First-principles data

CuMoTiZr (space group #216) by DFT (r2SCAN) → wavelength (dip in reflectance) 520 nm, reflectance (dip in reflectance) 52 %
NbHfSi2P2 (space group #99) by DFT (r2SCAN) → wavelength (dip in reflectance) 720 nm, reflectance (dip in reflectance) 42 %
V8Ta3Zr (space group #156) by DFT (r2SCAN) → wavelength (dip in reflectance) 700 nm, reflectance (dip in reflectance) 61 %
YRh3Ga2 (space group P6/mmm) by DFT (r2SCAN) → wavelength (dip in reflectance) 430 nm, reflectance (dip in reflectance) 43 %
Ga3CuNd (space group #107) by DFT (r2SCAN) → wavelength (dip in reflectance) 700 nm, reflectance (dip in reflectance) 55 %
BiAg2Y5 (space group #140) by DFT (r2SCAN) → wavelength (dip in reflectance) 420 nm, reflectance (dip in reflectance) 35 %
Ca2Pt3Si (space group P63/mmc) by DFT (r2SCAN) → wavelength (dip in reflectance) 390 nm, reflectance (dip in reflectance) 43 %
Sn5GaMg6 (space group #10) by DFT (r2SCAN) → wavelength (dip in reflectance) 700 nm, reflectance (dip in reflectance) 68 %
Pd5Sc4La (space group #123) by DFT (r2SCAN) → wavelength (dip in reflectance) 400 nm, reflectance (dip in reflectance) 27 %
ZrHfY2P4 (space group #10) by DFT (r2SCAN) → wavelength (dip in reflectance) 710 nm, reflectance (dip in reflectance) 28 %
CuRhLa (space group #74) by DFT (r2SCAN) → wavelength (dip in reflectance) 600 nm, reflectance (dip in reflectance) 52 %
Ga3Mg5La (space group #63) by DFT (r2SCAN) → wavelength (dip in reflectance) 570 nm, reflectance (dip in reflectance) 60 %
LaNiIrGa2 (space group P4/nmm) by DFT (r2SCAN) → wavelength (dip in reflectance) 660 nm, reflectance (dip in reflectance) 51 %
RhHfY (space group #74) by DFT (r2SCAN) → wavelength (dip in reflectance) 400 nm, reflectance (dip in reflectance) 46 %
La3RhIrPtSn3 (space group P-6) by DFT (r2SCAN) → wavelength (dip in reflectance) 470 nm, reflectance (dip in reflectance) 45 %
Ga4CuNi (space group #140) by DFT (r2SCAN) → wavelength (dip in reflectance) 550 nm, reflectance (dip in reflectance) 56 %